According to PBE+D3(BJ), Cl3 I3 La2 in Amm2, orthorhombic (+0.75% [100] uniaxial strain) has a computed band-gap energy of 1.90 eV.